First-principles data

With PET-OMat-S (machine-learned potential), we obtain for Hf3PdNi2Al3 [P-62m] (remark: without LO-TO splitting) a maximum zone-center phonon frequency (no LO-TO splitting) of 336 cm⁻¹. Calculations on In6NiMgSr2 [P-3m1] with DFT (PBEsol) (remark: without LO-TO splitting) yield a maximum zone-center phonon frequency (no LO-TO splitting) of 225 cm⁻¹. Calculations on Y4N2S2Se [C2/m] with PET-MAD-S 1.6+D3(BJ) (machine-learned potential) (remark: without LO-TO splitting) yield a maximum zone-center phonon frequency (no LO-TO splitting) of 664 cm⁻¹. With MACE-MPA-0 (machine-learned potential), we obtain for Sc2YN3 [P4/nmm] (remark: without LO-TO splitting) a maximum zone-center phonon frequency (no LO-TO splitting) of 612 cm⁻¹.